Calculated properties

Task: estimate the r2SCAN+rVV10 with HSE06 band edges result for Sn at the Bi position in BiScS3 in P21/m.
Answer: (+1/0) CTL above the VBM 0.83 eV, (+1/0) CTL below the CBM 0.98 eV, (0/−1) CTL above the VBM 0.87 eV and (0/−1) CTL below the CBM 0.95 eV